{"formula": "HoWO4Cl", "sg": "P4/nmm", "case": "U: 5, valence: 3", "xc": "r2SCAN+U, with Ho³⁺ and U = 5 eV", "energy position of the topmost occupied 4f state from r²SCAN+U [eV]": -2.4, "lowest empty 4f level in r2SCAN+U [eV]": 5.5}
{"formula": "Ce2HfO5", "sg": "Pnma", "case": "U: 5, valence: 3", "xc": "r2SCAN+U, with Ce³⁺ and U = 5 eV", "energy position of the topmost occupied 4f state from r²SCAN+U [eV]": 0.6, "lowest empty 4f level in r2SCAN+U [eV]": 6.4}